Simulation summary

Crystal & Space group & Case & Method & Remark & Result \\
\hline
adsorbate-free cubic-phase TaN(100) with structural distortion & - & C atom (bonded to 3 H and C) of intact adsorbed acetic acid, coverage 0.65 × 10¹⁴ cm⁻² & PBEsol ΔSCF on r2SCAN+rVV10 geometries & its lab check passed, but had no case like this; the thin slab distorts; the surface is metastable, as it has a lower form; the slab is probably too thin, so it may be 0.4 eV off; at best metastable, as a reacted form is lower & E$_{B}$(C 1s) (E$_{F}$ = 0, calibrated to one experimental line) 285.77 eV \\
gaseous dioxane & - & name: 1,4-dioxane & binary-encounter-Bethe (BEB) theory on Hartree-Fock orbitals with an ωB97M-V threshold & - & maximum total electron ionization cross section σ$_{max}$ 12.4 Å² \\
Nb$_{4}$NiSi & P4/mcc, #124 & structure optimized with r2SCAN & HSE06 & - & specific Sharvin conductance, (001) plane 0.473 ×10¹⁵ S/m²; specific Sharvin conductance, (100) plane 0.313 ×10¹⁵ S/m²; specific Sharvin conductance, (110) plane 0.321 ×10¹⁵ S/m²; specific Sharvin conductance, (101) plane 0.418 ×10¹⁵ S/m²; specific Sharvin conductance, (111) plane 0.393 ×10¹⁵ S/m² \\
the aqueous cleavage of the Al-N bond of [Al(OH)3-NH2]⁻ (a cluster model of AlN in an alkali) by acid hydrolysis with H3O⁺ & - & 3 further explicit waters, etchant at 1 mol/L, hydrolysis & ωB97M-V/SMD//B3LYP-D4 & this method missed its lab check; the change with temperature is unreliable; the metal has fewer neighbors than in many solids, so may react far more easily than its film; the metal may hold too few waters; ωB97M-V's barriers on metals are below measured ones & Gibbs free energy barrier at 80 °C (largest rise from the reactants or any preceding minimum) 28.1 kJ/mol; lg(k/s⁻¹) per bond from Eyring theory at 80 °C and c(etchant) = 1 mol/L 8.7; Gibbs free energy barrier at 160 °C (largest rise from the reactants or any preceding minimum) 26.9 kJ/mol; lg(k/s⁻¹) per bond from Eyring theory at 160 °C and c(etchant) = 1 mol/L 9.7 \\
wurtzite Al$_{0.75}$Sc$_{0.25}$N co-doped with Zn (4.17% of cation sites) and Si (4.17% of cation sites) & - & zero stress, one Al$_{32}$Sc$_{12}$Si$_{2}$Zn$_{2}$N$_{48}$ special quasirandom structure (SQS), single-domain & LDA & the same calculation in r2SCAN+rVV10 missed its lab check & piezoelectric modulus d$_{33}$ 18.4 pm/V; piezoelectric modulus d$_{31}$ -6.8 pm/V; piezoelectric modulus d$_{15}$ -3.1 pm/V; film piezoelectric modulus d33,f under substrate clamping, along c 10.46 pm/V \\
wurtzite Al$_{0.75}$Sc$_{0.25}$N doped with 2.08% In on the cation sites & - & relaxed lattice parameters and positions (zero stress), one Al$_{35}$Sc$_{12}$InN$_{48}$ SQS, no configurational averaging & LDA & the same calculation in r2SCAN+rVV10 missed its lab check & ion-clamped dielectric constant perpendicular to c 5.19; extraordinary component of the high-frequency dielectric tensor, E ∥ c 5.46 \\
AlH$_{3}$I* → AlH$_{2}$I* + H* step on the Al-terminated γ-TiAl(110) slab & - & - & harmonic transition-state theory on RPBE//rev-vdW-DF2 & a bond is so stretched that an adsorbate may be little more than its pieces & lg(k$_{fwd}$/s⁻¹) at 200 °C 11.5; lg(k$_{fwd}$/s⁻¹) at 300 °C 11.8; lg(k$_{fwd}$/s⁻¹) at 400 °C 12.0; log10 of the backward rate constant in site⁻¹ s⁻¹ at 300 °C and unit coverages 10.0 \\
SiO$_{2}$ on Si$_{0.75}$Ge$_{0.25}$(110) coherently strained to Si & - & Si dangling bond (backed by three Si, a centre of the Pb family) with added F near the interface, distance from interface 2 into the Si$_{0.75}$Ge$_{0.25}$: 0.8 Å & HISS & one site in one model; the site was built around H, so may be tight; a lower structure may be missing; not checked against measurements & dissociation energy for release of a free F atom, defect charge q = 0 in both initial and final states 5.46 eV; energy released on binding a free F atom when E$_{F}$ lies at the top of the Si$_{0.75}$Ge$_{0.25}$ valence band 5.45 eV; binding energy relative to an isolated F atom with the Fermi level at midgap of Si$_{0.75}$Ge$_{0.25}$ (positive = bound) 5.46 eV; binding energy relative to an isolated F atom with the Fermi level at the conduction band minimum of Si$_{0.75}$Ge$_{0.25}$ (positive = bound) 5.46 eV \\